Crystal; Symmetry; Functional; Result
La8Zn2Al; C2/m; r²SCAN; "aluminum 3p occupation number per atom 2.1; centroid of the occupied Al 3p PDOS (EF = 0) -1.30 eV"
Li3PmHo2Te6; C2/m; r2SCAN+rVV10; CBM effective mass 0.39 m_e
AgMn5Cl12; C2/m; r2SCAN+U+rVV10; "silver 4d occupation number per atom 9.6; centre of gravity of the occupied Ag 4d states with respect to the top of the valence band -3.14 eV; manganese 3d occupation number per atom 5.2; centre of gravity of the occupied Mn 3d states with respect to the top of the valence band -2.85 eV; chlorine 3p occupation number per atom 5.6; centre of gravity of the occupied Cl 3p states with respect to the top of the valence band -2.62 eV"
TiPtIn2; Cmcm; r²SCAN; formation enthalpy -0.40 eV atom⁻¹